Calculated properties

compound; space group; system; theory; result
L12 Fe3Ga; Pm-3m; -0.8% uniaxial strain along [001]; LDA; net magnetic moment μ 1.61 Bohr magnetons per atom
Sn2ZrSTe4Se; -; 2D sheet; PBEsol; D(E) averaged from about 0.2 eV below to about 0.2 eV above E_F 0.255 states/eV per atom
pyrochlore lutetium titanate; Fd-3m; -; PBEsol; bulk elastic modulus 205 GPa
ordered In0.5Al0.5Sb; P3m1; (0001) in-plane biaxial strain of -1.5%; WC; hole eff. mass (directional harmonic avg.) 0.100 m_e